Calculated properties

ZnGaInO4 (#10), Hf-F pair (Hf_In–F_i), cation-ordered structure, In site coordinated by 6 O, average distance 2.19 Å, total magnetic moment 1 μB for q = +1 and 0 μB for q = 0, metastable configuration for q = +1 by DD-r2SCAN (remark: one vibration describes it poorly; such values missed their lab check) => effective phonon energy (charge +1, along the +1/0 configuration coordinate) 17 meV, Huang Rhys factor (charge 0, from the geometry of charge +1) 83, effective phonon energy (charge 0, along the +1/0 configuration coordinate) 23 meV, emission width at 0 K (electron capture at charge +1) 0.49 eV
the reaction CH3CH(CH3)OH* → CH3CH(CH2)OH* + H* on Rh(111) precovered with 3.0 CH2CHCH2 per nm², 1.01 nm² cell by rev-vdW-DF2 (remark: this method missed its lab check on clean surfaces' barriers) => activation barrier from the adsorbed reactant 0.86 eV